Computed values

Task: estimate the PBEsol on HSE06 geometries result for Co substituting for Ti in tetragonal strontium titanate [I4/mcm, #140] (+1 charge state, S = 1, near-C1 symmetry) (remark: a lower, rearranged state exists; some of the distortion may be the host's own).
Answer: combined contribution of all cobalt atoms to the net spin magnetisation 1.21 electrons, combined contribution of all oxygen atoms to the net spin magnetisation 0.80 electrons, combined contribution of all strontium atoms to the net spin magnetisation 0.02 electrons and combined contribution of all titanium atoms to the net spin magnetisation -0.03 electrons